First-principles data

[r2SCAN+rVV10] a free-standing (010) film of 8 cation layers cut from monoclinic (P21/c) ZrO2, bare (remark: not checked against measurements; the k-mesh can miss a band edge): electron affinity E_vac − EC (bulk EC, avg. of both faces) = 3.93 eV
[r2SCAN + SOC] Au3Sr7 (space group P63mc), after r2SCAN structural relaxation: ρλ along the a axis at constant λ = 45.8 ×10⁻¹⁶ Ω m², ρλ along the c axis at constant λ = 41.3 ×10⁻¹⁶ Ω m², constant-mean-free-path ρλ (harmonic mean over the three principal axes) = 44.2 ×10⁻¹⁶ Ω m²
[DLPNO-CCSD(T)/CBS//B3LYP-D4 plus ωB97M-V/SMD solvation] cleavage of the Si–Si bond in the Si cluster model SiH2(OH)-SiH2OH by aqueous HF2⁻, 3 added explicit waters, c(etchant) = 1 mol/L, associative path instead of the lowest path located (remark: this method missed its lab check): overall free-energy barrier ΔG‡ (25 °C, largest climb from the reactants or any earlier minimum) = 80.7 kJ mol⁻¹
[scalar-relativistic r2SCAN] B–O pair (neutral atoms, isolated), lowest electronic state found, interaction energy divided by the bare nuclear Coulomb repulsion (remark: not checked against measurements): interatomic screening function at 0.6 Å separation = 0.0699, interatomic screening function at 0.7 Å separation = 0.0369, interatomic screening function at 0.8 Å separation = 0.0141, interatomic screening function at 0.9 Å separation = -0.000877, interatomic screening function at 1 Å separation = -0.0102
[ωB97M-V//ωB97X-D3(BJ)] gas-phase dissociation Ti(C5Me5)(OMe)3⁺ → Ti(OMe)3⁺ + C5Me5 (remark: not checked against measurements): energy change on dissociation at 0 K = 2.56 eV
[r2SCAN meta-GGA] Ru (space group P63/mmc), V_Ru at the (10-11) CTB (coherent twin boundary) (remark: not checked against measurements): segregation energy E_seg at the fault-plane site with the smaller atomic volume, negative if segregation is favourable = -0.722 eV
[ωB97M-V//r2SCAN+rVV10] amorphous HfO2 with 6.7 OH per nm², HfCl4 adsorbed on a full inhibitor layer of CF3COOH (bound by CF3COOH + OH* → C2O2F3* + H2O; 4.2 per nm²), less one molecule per cell,, 1.19 nm² cell (remark: not checked against measurements; one patch of a glass that a learned potential made): energy of molecular adsorption, with negative values meaning bound = -0.88 eV
[r2SCAN meta-GGA] low-density amorphous InGaZnO4 (5.24 g/cm³), In atom (bonded to 5 O and 1 H; to 6 O without the defect; 2.29 Å from the defect) at an O vacancy holding two H (charge +2; as one H on metal and a hydroxyl; the missing O was bonded to 2 In and 1 Ga; nearest metals Ga at 1.8 Å, In at 2.3 Å, In at 2.4 Å, Ga at 3.2 Å and In at 3.4 Å) (remark: such values missed their lab check, which had only other elements; a learned potential made the glass): C_Q(¹¹⁵In) = -149 MHz, EFG asymmetry parameter η = 0.38
[DFT-LDA] t-Hf0.5Zr0.5O2 (space group P42/nmc) with uncompensated vacancies on 3.12% of the O sublattice, zero external stress, random alloy modelled by one Hf16Zr16O62 SQS (remark: not checked against measurements): minimum pseudocubic lattice parameter = 5.012 Å, intermediate pseudocubic lattice constant = 5.013 Å, pseudocubic long-axis length = 5.098 Å
[HSE06-D3(BJ) on r2SCAN+rVV10 geometries] antiparallel SnS2 homobilayer with the stacking sequence AbC AcB, under a normal load of 2 GPa, stacking sequence read from the bottom, uppercase = anion (remark: not checked against measurements): electrostatic potential difference (vacuum above minus vacuum below) = 19.9 mV
[transition-state theory on ωB97M(2)//PBE0-D3(BJ)] gas-phase reaction Zr(nBu)(NMe2)3 → ZrH(NMe2)3 + C4H8, C4H8: 1-butene (remark: not checked against measurements): log10 of the high-pressure-limit rate constant in s⁻¹ at 200 °C = -1.7, log10 of the high-pressure-limit rate constant in s⁻¹ at 300 °C = 0.8, log10 of the high-pressure-limit rate constant in s⁻¹ at 400 °C = 2.6
[r2SCAN+rVV10 with HSE06 band edges] α-SnO (space group P4/nmm), Ga on Sn's site, in the growth that favours it most, with chemical potentials relative to the elements of -0.97 eV for Ga and 0 eV for Sn (remark: an unsure finite-size correction; not checked against measurements): defect formation energy at the valence band maximum (q = -1) = 1.62 eV, defect formation energy with EF halfway between the VBM and CBM = 1.49 eV
[transition-state theory on rev-vdW-DF2//r2SCAN+rVV10] NH2/NH-terminated amorphous Si3N4 (4.3 NH2/nm², 4.3 NH/nm²), reaction [C7H5O2]* + MoO2Cl2 → Cl* + [C7H5O2]MoO2Cl at a full inhibitor layer of benzoic acid (bound by PhCOOH + NH2* → C7H5O2* + NH3; 4.3 per nm²), 1.16 nm² supercell, gas pressure 10 Pa (remark: not checked against measurements; a higher saddle may lie on the way; its edge-sharing tetrahedra may be unusually reactive; one patch of a glass that a learned potential made; the slab has a lower form; with estimated vibrations): lg(r_net / s⁻¹) per site, competing pathways excluded, T = 250 °C = -24.1, lg(r_net / s⁻¹) per site, competing pathways excluded, T = 400 °C = -18.8, lg(r_net / s⁻¹) per site, competing pathways excluded, T = 550 °C = -15.4
[PBEsol ΔSCF on HSE06 geometries] amorphous-Al2O3/bixbyite-In2O3(001) stack, Al atom (bonded to 5 O at 1.84 to 1.96 Å; 5.8 Å into the amorphous Al2O3 from the interface) in a stack (remark: atoms' shifts narrowly missed their lab check; one small model of the interface; the frozen core made Al's shifts 12% off in test molecules): Al 2p binding energy shift relative to the average inside the amorphous Al2O3 = 0.99 eV, initial-state Al 2p core-level shift with respect to the average line position inside the a-Al2O3 = 1.00 eV, electronic relaxation contribution to the Al 2p BE shift from the average over interior aluminum atoms of the amorphous Al2O3 = -0.01 eV
[ωB97M-V/SMD//B3LYP-D4] the aqueous cleavage of the Si-O bond of Si(CH2Cl)(OH)2-OSiH3 (a cluster model of a low-k film or a silane's monolayer) by HF with H3O⁺, 3 further explicit waters, etchant at 1 mol/L, its parts already together, associative path (remark: this method missed its lab check): relative electronic energy of intermediate 3 (adduct, separated reactants as zero) = -40.9 kJ mol⁻¹, electronic energy of the product complex relative to the isolated reactants = -53.6 kJ mol⁻¹
[RPBE//r2SCAN+rVV10] SiO2(0001) (α-quartz, initially bare, Si-O-Si terminated) after O → 2 F substitution at 0.7 sites/nm², surface unit cell of 1.44 nm²: shift of the vacuum level from the unmodified surface, relative to the potential deep in the slab = 0.06 eV
[HSE06 hybrid DFT] titanium-doped ZrO2 in the polar Pca2_1 phase, Ti on 9.38% of cation sites, zero stress, single Zr29Ti3O64 SQS, single domain, axis 1 ∥ long axis, axis 3 ∥ P (fluorite reference) (remark: not checked against measurements): piezoelectric stress coefficient e33 = -1.72 C m⁻², piezoelectric stress coefficient e31 = -3.02 C m⁻², piezoelectric stress coefficient e32 = -2.12 C m⁻², piezoelectric stress coefficient e15 = -0.57 C m⁻², piezoelectric stress coefficient e24 = 0.70 C m⁻²
[r2SCAN+rVV10] phosphosilicate glass (PSG) with P:Si = 1:8 (Si32P4O74 model), reaction P=O + HF → P(F)-OH of one molecule with one P=O bond, attack on P with 4 O ligands, at one double bond of length 1.45 Å selected for a low TS, its O attached to 1 P (remark: this method missed its lab check on reaction energies; the glass is a bond-switching model): reaction energy relative to the gas-phase molecule and the pristine glass (negative = exothermic) = -0.28 eV
[r2SCAN+rVV10//rev-vdW-DF2] reaction CH2NH* → CHNH* + H* on Ru/Si-terminated CsCl-type RuSi(110) (remark: not checked against measurements): energy of reaction with all species adsorbed separately = 0.26 eV
[ωB97M-V without VV10//ωB97X-D3(BJ)] gaseous Rh(iPr-amd)(CO), name: carbonyl(N,N'-diisopropylacetamidinato)rhodium (remark: not checked against measurements): static isotropic electronic polarizability α_iso = 24.5 Å3
[PBE0-D3(BJ)/SMD//B3LYP-D4 with no outer waters] aqueous conversion of [Zn(C6H6O7)(H2O)3] (octahedral, singlet, ligand bound by 1 alcohol OH and 2 carboxyl O, protonated at carboxyl O and coordinated alcohol O) to [Zn(C6H6O7)(H2O)4] (octahedral, singlet, ligand bound by 1 alcohol OH and 1 carboxyl O, protonated at carboxyl O and coordinated alcohol O), balanced by liquid water; ligand, in any protonation state: citrate (remark: not checked against measurements): standard Gibbs free energy change at 25 °C = 6.7 kJ mol⁻¹
[a mean-field microkinetic model on r2SCAN+rVV10//rev-vdW-DF2 (worse than guessing on published processes)] Mo(C6H6)2 + 1,3-CHD thermal ALD of Mo on an Mo(110) substrate, doses: 10 Pa for 2 s then 100 Pa for 10 s, with 5 s purges, chd: 1,3-cyclohexadiene (remark: this model missed its lab check; the model has no sink for the precursor's carbon, so any that stays limits growth; self-limited growth, with solid MoC favoured): net Mo growth per cycle at 100 °C = 0.37 atoms/nm²
[HSE06 (partly with r2SCAN force constants) + T-matrix and Boltzmann transport] wurtzite AlN (space group P63mc), lead-on-aluminum substitution, q = -1, w/o free-carrier scattering, directional avg. (remark: the same calculation in r2SCAN missed its lab check on dopants that give free carriers; the defect's scattering is probably a little low): κph (T = 300 K, n_def = 1 × 10¹⁷ cm⁻³) = 335 W/m-K, κL at room temperature with 1 × 10¹⁸ defects/cm³ = 309 W/m-K, kL (300 K, defect conc. 1e19 cm⁻³) = 228 W/m-K, lattice thermal conductivity at room temperature for a defect concentration of 1 × 10²⁰ cm⁻³ = 91.1 W/m-K, phonon thermal conductivity at room temperature and a defect density of 1 × 10²¹ cm⁻³ = 20.6 W/m-K
[B2GP-PLYP-D3(BJ)//ωB97X-D3(BJ)] F atom loss from gaseous GeFCl3 to form GeCl3 (remark: not checked against measurements): D_0 = 5.08 eV
[r2SCAN meta-GGA] amorphous In-Ga-Zn oxide (In:Ga:Zn = 1:1:4), Zn atom (bonded to 5 O; 3.96 Å from the defect) at an O vacancy holding one H (charge -1; as H on metal; the missing O was bonded to 1 In and 3 Zn; nearest metals Zn at 1.6 Å, Zn at 1.8 Å, In at 2.0 Å, Zn at 2.1 Å and Zn at 3.5 Å) (remark: such values missed their lab check; a learned potential made the glass; it may ionize in a larger cell; metals trap two of the electrons, and in HSE06 such forms are almost never as stable as charge +1): C_Q(⁶⁷Zn) = 27.8 MHz, EFG asymmetry parameter η = 0.55
[optB88-vdW//rev-vdW-DF2] reaction Ir(MeCp)(cod)* → Ir(cod)* + (MeCp)* on Ir(111) precovered with 0.6 (MeCp) per nm², 1.61 nm² cell, cod: 1,5-cyclooctadiene (remark: the same calculation in rev-vdW-DF2 missed its lab check on clean surfaces' barriers; the saddle is mainly another motion than the bond's breaking): transition-state energy relative to the adsorbed reactant = 1.15 eV
[DFT (PBEsol)] clean, 2×1-reconstructed (001) face of silicon, band of the rock of SiH2 bonded to two Ge (one mode per cell) at the reacting site after the step SiH2(g) → SiH2* (at the two atoms of one dimer (bare Ge and bare Ge)), 2.4 nm² supercell (remark: not checked against measurements; the product may have lower forms; rough, from few k-points): IIR per cell (in-plane, x + y) = 46 km/mol
[ωB97X-D3(BJ)] gaseous BH2(NMe3), name: dihydrido(trimethylamine)boron: charge on the B atom from Hirshfeld population analysis (HPA) = -0.17 e, Hirshfeld charge q per single-atom H ligand on the central B = -0.11 e, Hirshfeld charge on the trimethylamine ligand = 0.39 e, Hirshfeld atomic spin population of boron = 0.72, Hirshfeld spin population of each monatomic H ligand on the central B = 0.05, Hirshfeld spin population on the trimethylamine ligand = 0.17
[TASK] hydrogen interstitial close to the amorphous Al2O3/amorphous InGaZn4O7 interface, z = 1.7 Å into a-InGaZn4O7 (z = 0 at interface 2), nearest bonded atoms 1 O at q = +1 and 2 Zn at q = -1 (remark: one site in one model; its depth differs with its charge; the same calculation in HSE06 missed its lab check): effective U for charge state 0 = -3.97 eV
[harmonic transition-state theory on optB88-vdW//rev-vdW-DF2] RuHCl(CO)3(ads) → RuCl(CO)3(ads) + H(ads) on Al-terminated RuAl(100) (remark: the same calculation in rev-vdW-DF2 missed its lab check on barriers; the barrier may be too low, as DFT didn't follow the whole path): log10 k_fwd (s⁻¹) at 200 °C = 7.1, log10 k_fwd (s⁻¹) at 300 °C = 8.1, log10 k_fwd (s⁻¹) at 400 °C = 8.8, log10(k_rev/s⁻¹) at 300 °C, per site at unit coverages = 7.8
[HSE06 on r2SCAN geometries] bulk ZnO (P63mc) in which scandium occupies 2.78% of the zinc positions (impurity density 1.2×10²¹ cm⁻³), periodic dopants in charge state q = 0, undoped lattice parameters from r2SCAN, w/o SOC (remark: this method missed its lab check): optical effective mass for E ∥ c (pure host, rigid bands, equal electron count) = 0.435 m_0, optical effective mass perpendicular to the c axis (undoped host, rigid bands, same electron concentration) = 0.453 m_0
[scalar-relativistic r2SCAN] an isolated pair of neutral Ti and Te atoms, lowest electronic state found, positive if the Te end is positive: electric dipole moment μ(r = 0.6 Å) = -4.34 D, electric dipole moment μ(r = 0.7 Å) = -3.19 D, electric dipole moment μ(r = 0.8 Å) = -3.27 D, electric dipole moment μ(r = 0.9 Å) = -4.05 D, electric dipole moment μ(r = 1 Å) = -3.99 D, electric dipole moment μ(r = 1.1 Å) = -0.77 D